Simulation summary

Sc2ZrZn3 [P4/mmm, no. 123] | r²SCAN | saturation magnetic polarisation J_s: 0.058 T | DOS spin polarization at E_F: 6 %
SrGa2Si2 [I4/mmm] | r²SCAN | absorption cross section per particle volume (C_abs/V) for a small sphere immersed in water, 400 to 700 nm: 10 μm²/μm³ | absorption cross section per particle volume (C_abs/V) for a small sphere immersed in water, 700 to 1350 nm: 3.7 μm²/μm³